DFT results

GeBi2Te4 in R-3m (-1% biaxial strain in the (10-10) plane) was studied in rVV10, where its average electron effective mass equals 0.12 m₀.

Within r2SCAN-L, ScNaV2O7 in C2 is found to have an average electron effective mass of 2.09 m₀.

Within r2SCAN meta-GGA, SiGe5N8 in Pm is found to have an average electron effective mass of 0.29 m₀.

Within DFT (PBEsol), Na2SiMoN4 in I-4 (biaxially strained by +1.5% in the (001) plane) is found to have an average electron effective mass of 2.08 m₀.

Within BEEF-vdW, BaSrHf2O6 in R3m (remark: doubtful) is found to have an average electron effective mass of 0.51 m₀.

Within rVV10, C34H22S4 in C2/m (at a pressure of 1 GPa) (remark: doubtful) is found to have an average electron effective mass of 1.59 m₀.

Within r2SCAN meta-GGA, Pb5S2SeTe2 in I4mm is found to have an average electron effective mass of 0.98 m₀.

Ca2HfTiO6 in P4/mbm was studied in AK13 (remark: doubtful), where its average electron effective mass equals 0.93 m₀.

Hg4P6N12O in I-43m was studied in DFT-LDA, where its average electron effective mass equals 0.82 m₀.

TlYbSe2 in P63/mmc was studied in r2SCAN meta-GGA, where its average electron effective mass equals 0.36 m₀.

Within HSE06 hybrid DFT, N-Nb2O5 in C2/m (biaxially strained by -1.2% in the (001) plane) is found to have an average electron effective mass of 0.70 m₀. Measurements on Nb2O5 (α) find an electron mass of 4 m_e (oxygen-deficient, n-type, Seebeck effect).

Cu2CdSiSe4 in I-42m was studied in DFT (PBEsol), where its average electron effective mass equals 0.05 m₀.

Within AM05, MgPb4SSe4 in I4/m (at a pressure of 1.5 GPa) is found to have an average electron effective mass of 0.20 m₀.

beta-FeSi2 (biaxially strained by -1% in the (010) plane) was studied in HSE06 hybrid DFT (remark: doubtful: two programs disagree under PBEsol), where its average electron effective mass equals 2.62 m₀.

Ba2AgAuTe2F2 in P-4m2 was studied in DFT-LDA, where its average electron effective mass equals 0.21 m₀.

C32H34N2O2S2 in P-1 (at a pressure of 3 GPa) was studied in rVV10 (remark: doubtful), where its average electron effective mass equals 1.80 m₀.

AuTaBr6 in R-3 (at a pressure of 2 GPa) was studied in GLLB-SC, where its average electron effective mass equals 0.75 m₀.

Sr3HfTiO7 in I4mm was studied in WC, where its average electron effective mass equals 0.65 m₀.

SrTi3O7 in P21/m (+2% [100] uniaxial strain) was studied in DFT (PBEsol), where its average electron effective mass equals 1.51 m₀.

Within DFT (PBEsol), Zn3SSe2 in P3m1 is found to have an average electron effective mass of 0.12 m₀.

ScAgO2 in P63/mmc was studied in r2SCAN-L, where its average electron effective mass equals 0.60 m₀.

Ca2Ti2SnO8 in C2/m was studied in mBEEF (remark: doubtful), where its average electron effective mass equals 2.21 m₀.

Within r2SCAN meta-GGA, Sr4MgZnSb4 in Cm (-1.5% biaxial strain in the (001) plane) is found to have an average electron effective mass of 0.30 m₀.

MgHg2S3 in Cm (Cm-ordered) was studied in DFT (PBEsol), where its average electron effective mass equals 0.06 m₀.